formula, symmetry, case, method, remark, isotropic average of the dilute-limit defect resistivity per at.% [μΩ cm per at.%]
TiSi2, No. 70, "hafnium-for-titanium substitution, axes labelled so that c > b > a", RPBE + defect scattering theory, not checked against measurements, 0.467